DFT results

Formula & Symmetry & Method & Result \\
\hline
Fe1 La3 Sn1 & Pm-3m & r²SCAN & DOS(E$_{F}$) (with SOC) 0.46 per eV per atom \\
Co1 Te2 Ti6 & P-62m & r²SCAN & average interband dielectric loss factor ε″ over the 800–2500 nm band 39 \\
ScHf3Cu2 & P4mm & r²SCAN & real part of the dielectric constant at a wavelength of 633 nm 1.9; absorptive part ε$_{2}$ of the complex permittivity for 633 nm light 19 \\
Ir2 Ta1 V1 & P4/mmm & r²SCAN & ΔH$_{f}$ -0.64 eV atom⁻¹ \\